Computed values

slab model of the orthorhombic Pca21 ZrO2 (111) surface (free-standing, 5 cation layers), polar axis along c, 3 HCl adsorbed on each surface per 46 Å² cell | PBEsol on r2SCAN+rVV10 geometries (remark: not checked against measurements; it may have no barrier to the lower form; sensitive to the arrangement of H; only metastable) | vacuum level at the polarization's positive face minus that at its negative face -1.82 eV
a free-standing (100) film of 6 cation layers cut from polar orthorhombic (Pca21) Hf0.5Zr0.5O2, polar axis c, Hf and Zr in alternate planes, with 2 × (O replaced by NH) on each face per 26 Å² cell | r2SCAN+rVV10 (remark: not checked against measurements; sensitive to the arrangement of H) | vacuum level at the polarization's positive face minus that at its negative face -0.17 eV | change in ionisation energy from the bare film (from the bulk band edge, mean of both faces) -1.98 eV